Calculated properties

PtPd<sub>6</sub>Ag<sub>2</sub> [C2/m], (100) slab, slab thickness = 8.3 Å by PBEsol => work function 4.8 eV
Ba2AuIn4Ge3 [C222], Bi substituting for Ge (4-fold site), 1 in 9 by r²SCAN => substitution energy 0.0 eV
Sc2Pd2Ga [Immm], (100) surface, 8.5 Å film by r2SCAN+SOC => density of states within about 0.2 eV of the Fermi level 0.676 states/eV per atom
Ga<sub>3</sub>Al<sub>2</sub>N<sub>3</sub>P<sub>2</sub> [R3m] by PET-MAD-S 1.6 (machine-learned potential) => lowest optical phonon at the zone centre (negative if imaginary) 66.05 cm⁻¹
KTiS2 [R3m], (11-20) surface, 5.3 Å film by PBEsol => work function 3.1 eV
BaAg<sub>2</sub>InSe<sub>4</sub> [I-42m], (100) slab, slab thickness = 10.8 Å by PBEsol => density of states within about 0.2 eV of the Fermi level 0.478 states/eV per atom
SrZn<sub>2</sub>In [R3m], (11-20) slab, slab thickness = 8.8 Å by PET-OMat-S (machine-learned potential) => surface energy 0.6 J/m²
ordered GaSe<sub>0.5</sub>S<sub>0.5</sub> [P2/m], freestanding sheet, 1 monolayer by evGW0@r2SCAN => calculated smallest direct gap 4.368 eV
copper germanium sulfide [Imm2], tin dopant on a germanium site (Sn<sub>Ge</sub>), 1 in every 5 substituted by r2SCAN+SOC => density of states within about 0.4 eV of the Fermi level 0.105 states/eV per atom
Sn<sub>4</sub>Se<sub>5</sub> [I4/m] by PBEsol => calculated band gap 0.0 eV
Sc2Mn3Al [R-3m] by PBEsol => lattice constant a 4.829 Å, lattice constant c 12.65 Å, density 5.495 g/cm³, mean distance to the nearest neighbour 2.576 Å, mean distance from Mn to its 12 nearest neighbours 2.682 Å
Zr<sub>6</sub>PtGe<sub>2</sub> [P31m] by HISS => density of states within about 0.4 eV of the Fermi level 0.714 states/eV per atom
Rh4Zn3Sb [I4/mmm], (100) surface, 10.8 Å film by PET-OMAD-S (machine-learned potential) => surface energy 1.5 J/m²
SrRuIr2Ga4 [R-3m] by HSE06 => density of states within about 0.4 eV of the Fermi level 0.289 states/eV per atom
Ti2RhSi2 [P4/mbm] by PBEsol => density of states within about 0.4 eV of the Fermi level 0.570 states/eV per atom
AuTlBr<sub>4</sub> [C2/m] by rVV10 (remark: doubtful) => hole mass (harmonic mean over directions) 0.926 m_e